DFT results

Q: What does ωB97M-V//ωB97X-D3(BJ) give for gaseous Cr(CO)(NO) (name: carbonyl(nitrosyl)chromium) (remark: not checked against measurements; spin-contaminated; a ground state's spin is unsure)?
A: The adiabatic electron affinity (AEA) is 0.92 eV.

Task: estimate the ωB97M-V//ωB97X-D3(BJ) result for gaseous Cu(allyl) (name: (allyl)copper) (remark: not checked against measurements).
Answer: adiabatic electron affinity (AEA) 0.58 eV and vertical photodetachment energy of the anion 0.62 eV

Task: estimate the B2GP-PLYP-D3(BJ)//ωB97X-D3(BJ) result for gaseous B(OH2) (name: aquaboron) (remark: not checked against measurements; the neutral has a lower form; this method's vertical and adiabatic electronic energies are in an impossible order, so at least one is poor).
Answer: adiabatic electron affinity (optimised anion fragmented but still loosely held together) 5.76 eV